formula  space group  system  functional  remark  isotropic hyperfine parameter a for ²⁷Al [MHz]  ²⁷Al dipolar hyperfine coupling b (A$_∥$ = a$_{iso}$ + 2b) [MHz]
wurtzite aluminum nitride  P6$_3$mc  Ir at the Al position (IrAl), charge -1, spin 3/2, about C3v symmetry, nucleus: Al with 4 N at 1.85 to 1.90 Å, 3.2 Å from the atom with the most spin, mean of 3 alike  DD-PBE0 on HSE06 geometries  the isotropic part lacks core polarization  2.25  0.45